First-principles data

double perovskite Sr<sub>2</sub>ZnUO<sub>6</sub>; r2SCAN; shortest U–O bond length 2.08 Å; shortest Zn–O bond length 2.11 Å; shortest Sr–O bond length 2.52 Å
BaB<sub>2</sub>C<sub>2</sub> [P4/mbm]; r2SCAN; percentage of solar radiation absorbed by an opaque slab 69 %; T<sub>lum</sub> (film thickness 10 nm) 64 %; width of the energy range where the principal components of Re ε differ in sign 0.00 eV; mean imaginary part of the interband dielectric function from 800 to 2500 nm 9.8
Ti<sub>6</sub>Rh<sub>2</sub>Al [C2/m]; r2SCAN; K<sub>0</sub> 139 GPa
HoIrSn [P-62m]; r2SCAN; number of electrons in occupied 5d states per Ho atom 2.1; band center ε_5d − E<sub>F</sub> of occupied Ho states -2.67 eV; number of electrons in occupied 5d states per Ir atom 8.1; band center ε_5d − E<sub>F</sub> of occupied Ir states -2.50 eV; number of electrons in occupied 5s states per Sn atom 1.3; band center ε_5s − E<sub>F</sub> of occupied Sn states -7.97 eV